Computed values

1T'-molybdenum(IV) telluride, neutral point defect He_i, 24-atom cell, from the pure elements by MACE-MPA-0 (machine-learned potential) (remark: doubtful: it includes the strain energy of another functional's geometry) => defect formation energy 0.42 eV